Computed values

- Pd3AuSn2 (P-3m1), -2% uniaxial strain along [1-100]: GGA-PBEsol D(E) averaged from about 0.2 eV below to about 0.2 eV above E$_F$ 0.342 states/eV per atom, energy difference ΔE with respect to the unstrained lattice 1.857 meV/atom, uniaxial normal stress (compression negative) -1.875 GPa
- tetragonal IrPd$_2$NiGe$_2$ (P$\bar{4}$m2), uniaxially strained by -1.6% along [001]: GGA-PBE D(E) averaged from about 0.2 eV below to about 0.2 eV above E$_F$ 0.390 states/eV per atom, energy difference ΔE with respect to the unstrained lattice 2.369 meV/atom, uniaxial normal stress (compression negative) -3.040 GPa